Computed values

1. amorphous In-Ga-Zn oxide (In:Ga:Zn = 4:2:3), O atom (bonded to 4 In; 3.86 Å from the defect) at an O vacancy (charge +2; the missing O was bonded to 2 In and 1 Zn; nearest metals Zn at 2.0 Å, In at 2.4 Å, In at 2.6 Å, In at 3.1 Å and Zn at 3.1 Å): LAK on r²SCAN geometries (remark: such values missed their lab check; a learned potential made the glass) quadrupole coupling C_Q of ¹⁷O -2.49 MHz
2. zinc blende BN, boron self-interstitial (B(i)), charge 0, spin 1/2, about C2v symmetry, nucleus: N with 4 B at 1.52 to 1.58 Å, 2.23 Å from the atom with the most spin, mean of 4 alike: hybrid DFT (HSE06) isotropic ¹⁴N hyperfine coupling a 8.80 MHz, axial ¹⁴N hyperfine coupling b (A∥ = a + 2b) 1.19 MHz, quadrupole coupling eQVzz/h of ¹⁴N -0.80 MHz, field-gradient asymmetry η 0.51, net spin on the atom (in its Voronoi cell) 0.019 electrons, net s spin on the atom (in its PAW sphere) 0.003 electrons
3. MgCl2(10-14), reaction Mg* + 2 Cl* + CO(g) → Mg vacancy + MgCl2(CO)(g) at a top Mg atom (originally bonded to 5 Cl), 1.56 nm² cell: HSE06-D3(BJ)//r²SCAN+rVV10 (remark: not checked against measurements) overall reaction energy per atom removed 3.03 eV
4. SiO2 on a Si(110) substrate, Si dangling bond (backed by three Si, a centre of the Pb family) with added H near the interface, 0.8 Å into the Si from interface 2: DFT (r2SCAN) (remark: one site in one model; a lower structure may be missing; the same calculation in HSE06 missed its lab check) binding energy (positive if bound) relative to interstitial H 7.7 Å into the Si (Fermi level at the VBM of Si) 2.10 eV, binding energy (positive if bound) relative to interstitial H 7.7 Å into the Si (Fermi level at mid-gap of Si) 2.48 eV, binding energy (positive if bound) relative to interstitial H 7.7 Å into the Si (Fermi level at the CBM of Si) 2.48 eV
5. bare Ru(0001) surface, bis(ethylcyclopentadienyl)ruthenium adsorbed on a full inhibitor layer of isopropanol (bound by iPrOH → C3H7O* + ½ H2; 3.8 per nm²), less one molecule per cell,, 1.57 nm² cell: transition-state theory on r²SCAN+rVV10 (remark: not checked against measurements; with estimated vibrations) Arrhenius activation energy of molecular desorption (250 °C) 1.16 eV, log10 of the prefactor of molecular desorption in s⁻¹ (250 °C) 18.5, log10 of the rate constant of molecular desorption in s⁻¹ (150 °C) 4.6, log10 of the rate constant of molecular desorption in s⁻¹ (250 °C) 7.3, log10 of the rate constant of molecular desorption in s⁻¹ (350 °C) 9.1
6. HfZrO4 (space group Pc, No. 7), iron replacing hafnium (Fe(Hf)), polar orthorhombic phase, Hf and Zr in alternate (001) planes, charge +2, spin 2, about C1 symmetry, nucleus: O with 1 Fe at 1.79 Å, 1 Zr at 2.53 Å and 1 Hf at 2.78 Å, 1.79 Å from the atom with the most spin: r²SCAN on HSE06 geometries (remark: a lower, rearranged state exists; the ground state is unsure; in a test radical the isotropic part was over 25% off the all-electron value) isotropic ¹⁷O hyperfine coupling a -25.5 MHz, axial ¹⁷O hyperfine coupling b (A∥ = a + 2b) -21.4 MHz
7. W_Ga + H near the interface of amorphous Al2O3 on amorphous InGaZnO4, 0.5 Å into the amorphous InGaZnO4 from interface 1: DFT (r2SCAN) (remark: one site in one model; one charge is only metastable; the glass itself may hold the carrier; the passivant doesn't stay bonded at the defect; includes a wider rearrangement of the stack; the same calculation in HSE06 missed its lab check) transition level above valence band of amorphous InGaZnO4 (+4/+2) 2.11 eV
8. monoclinic HfO2 (space group P2_1/c, No. 14), fluorine-vacancy pair (F(O)–Va(O)), on the O site with 4 Hf neighbours at a mean 2.20 Å and the O site with 3 Hf neighbours at a mean 2.08 Å, net spin 0 μB at charge +1 and 1 μB at charge 0: HISS (remark: this method missed its lab check) transition level above valence band (+1/0) 5.71 eV, transition level below conduction band (+1/0) 0.86 eV
9. process CHFCl(g) + e⁻ → CHCl(g) + F⁺(g) + 2e⁻: ωB97M-V//ωB97X-D3(BJ) (remark: not checked against measurements; a ground state's spin is unsure) thermochemical threshold energy at 0 K 22.23 eV
10. AlN(10-10), with one OH on each top Al and one H on each top N, Hf atom (in C6H18HfN3; bonded to 3 N, and to 2 O of the surface) of the adsorbed product of the step O-H* + Hf(NMe2)4 → O-Hf(NMe2)3* + HNMe2, coverage 1.08 per nm²: PBEsol ΔSCF on r²SCAN+rVV10 geometries (remark: not checked against measurements; the surface is metastable, as it has a lower form; the product may have lower forms; less sure for a transition metal in a compound) core-level Hf 4f7/2 binding-energy shift (relative to Hf bonded to 4 N in gaseous Hf(NMe2)4) -0.54 eV
11. gaseous PS⁺, singlet, cation of: phosphorus monosulfide: ωB97X-D3(BJ) P-S distance 1.804 Å
12. Si-Si bond cleavage in SiH2(OH)-SiH2OH (a cluster model of silicon) by HF2⁻ in aqueous solution, 3 further explicit waters, etchant at 1 mol/L, associative path: DLPNO-CCSD(T)/CBS//B3LYP-D4 plus ωB97M-V/SMD solvation (remark: this method missed its lab check) Gibbs energy of the reactant complex relative to the separated reactants (25 °C) 15.5 kJ/mol, Gibbs energy of the first transition state relative to the separated reactants (Si-F forms and 2 H transfers, 25 °C) 57.9 kJ/mol, Gibbs energy of the first intermediate relative to the separated reactants (adduct, 25 °C) 30.7 kJ/mol, Gibbs energy of the second transition state relative to the separated reactants (Si-Si breaks, 25 °C) 79.9 kJ/mol, Gibbs energy of the second intermediate relative to the separated reactants (with the bond broken and a new group on the center, 25 °C) 60.9 kJ/mol, Gibbs energy of the product complex relative to the separated reactants (25 °C) -128.4 kJ/mol
13. normal-density amorphous SiO2 generated by bond switching, one CH4 molecule, at one cell's bottleneck, in a ring of 7 Si and 7 O atoms, centred 2.29 Å from the nearest atom of the undisturbed glass, closest contact H to O 2.18 Å, at the transition state: r²SCAN+rVV10 (remark: the glass is a bond-switching model) harmonic wavenumber of the guest with the glass held still (highest mode) 3350 cm-1, harmonic wavenumber of the guest with the glass held still (2nd highest mode) 3270 cm-1, harmonic wavenumber of the guest with the glass held still (3rd highest mode) 3210 cm-1, harmonic wavenumber of the guest with the glass held still (4th highest mode) 3060 cm-1, harmonic wavenumber of the guest with the glass held still (5th highest mode) 1570 cm-1, harmonic wavenumber of the guest with the glass held still (6th highest mode) 1550 cm-1
14. amorphous InGaZnO4 of low density (5.53 g/cm³), O atom (bonded to 2 In and 2 Zn; 3.05 Å from the defect) at an O vacancy (charge 0; the missing O was bonded to 2 In and 1 Ga; nearest metals In at 1.5 Å, Ga at 1.7 Å, In at 2.5 Å, Zn at 3.2 Å and In at 3.5 Å): DFT (r2SCAN) (remark: such values missed their lab check; a learned potential made the glass) quadrupole coupling C_Q of ¹⁷O 2.65 MHz, field-gradient asymmetry η 0.84
15. reaction Ti(N(CH3)2)* → Ti(CH3NCH2)* + H* on Si-terminated C54-TiSi2(111): harmonic transition-state theory on RPBE//rev-vdW-DF2 (remark: the barrier may be too low, as DFT didn't follow the whole path) log10 of the forward rate constant in s⁻¹ (200 °C) 1.1, log10 of the forward rate constant in s⁻¹ (300 °C) 3.1, log10 of the forward rate constant in s⁻¹ (400 °C) 4.5, log10 of the backward rate constant in s⁻¹ (300 °C, per site at unit coverages) 9.1
16. dipolar dissociation (DD) channel e⁻ + GeH3Cl → Cl⁻ + [GeH3]⁺ + e⁻ (gas phase): r²SCAN-D4//ωB97X-D3(BJ) (remark: not checked against measurements) thermochemical threshold energy at 0 K 8.63 eV
17. Si0.5Ge0.5(100)-(2×1) surface, each dimer atom capped by one H, etch step (*Si)2(*SiH)GeF + HF(g) + H2O(g) → (*Si)(*SiH)GeF2 + *SiH + H2O(g) (HF breaking the Ge-Si back bond, with H2O as the proton's relay), at a site where one Ge atom starts bonded to F at 1.76, Si at 2.40, Si at 2.41, Si at 2.45 Å, 1.22 nm² cell: HSE06-D3(BJ)//r²SCAN+rVV10 (remark: not checked against measurements; one random arrangement of the alloy) co-adsorption energy of both molecules before reaction (negative if bound) -0.94 eV
18. OH/H-terminated Si(100)-(2×1) (one of each per dimer, all OH on the same side of the dimer row), surface O atom (bonded to H and Si, and to B of the adsorbate; donating an H bond to O; 0.1 Å below the adsorbate-free surface's top heavy atom) beside intact adsorbed BF3, coverage 0.85 per nm²: HSE06 ΔSCF on r²SCAN+rVV10 geometries (remark: its lab check passed, but had no case like this) core-level O 1s binding energy (from the vacuum level of the adsorbate-free surface, calibrated to one measured line) 538.23 eV
19. InGaZnO4 (R3m) with Hf on 11.1% of the Ga sites (1.4×10²¹ cm⁻³), crystal with Ga and Zn in separate layers, periodic array of neutral dopants, at the undoped r2SCAN lattice, no spin-orbit coupling: HSE06 on r²SCAN geometries (remark: not checked against measurements) Fermi level above the conduction band edge (undoped host with as many electrons in rigid bands) 1.329 eV, density of states at the Fermi level (undoped host with as many electrons in rigid bands) 2e+21 per eV per cm³
20. Rh (space group Fm-3m), free-standing 0.43 nm diameter [111] nanowire, 7 atoms per repeat: DFT (r2SCAN) share of the bulk's bonds lost in the ideal cut (bonds of up to 3.23 Å) 57 %, share of undercoordinated atoms in the ideal cut 100 %
21. N-decorated O vacancy near the interface of amorphous HfO2 on amorphous In2O3, 1.3 Å into the amorphous In2O3 from interface 1: hybrid DFT (HSE06) (remark: one site in one model) net spin moment (charge state +2) 1 μB, length of the N atom's shortest bond, to O (charge state +2) 1.335 Å, intrinsic atomic orbital (IAO) charge of the N atom (charge state +2) -0.31 e, largest Hirshfeld spin of one atom, on N (charge state +2) 0.61 μB
22. reaction Ir(acac)(CO)2(g) + 10 H2O(g) → Ir(s) + 7 CO2(g) + 27/2 H2(g), acac: acetylacetonate: ωB97M-V with measured sublimation enthalpies (remark: this method missed its lab check) reaction enthalpy at 298 K 3.66 eV
23. N* on Si/Ti-terminated Ti5Si3(0001): optB88-vdW//rev-vdW-DF2 (remark: the same calculation in rev-vdW-DF2 missed its lab check; the program warned about an electronic state) formation energy (against NH3(g) and H2(g)) -1.97 eV
24. amorphous In-Ga-Zn oxide (In:Ga:Zn = 2:1:2), O atom (neighbours Zn at 1.93 Å (which has 3 O), In at 2.04 Å (5 O), In at 2.09 Å (5 O); 3.02 Å from the defect) at an O vacancy (charge +1; the missing O was bonded to 1 In and 3 Zn; nearest metals Zn at 1.5 Å, Zn at 2.1 Å, In at 2.5 Å, Zn at 3.5 Å and Ga at 3.6 Å): LAK on r²SCAN geometries (remark: not checked against measurements; a learned potential made the glass; it may ionize in a larger cell; this form is never the stable one in HSE06) isotropic ¹⁷O hyperfine coupling -29.6 MHz, principal ¹⁷O hyperfine value (smallest in size) -22.7 MHz, principal ¹⁷O hyperfine value (middle in size) -23.0 MHz, principal ¹⁷O hyperfine value (largest in size) -43.0 MHz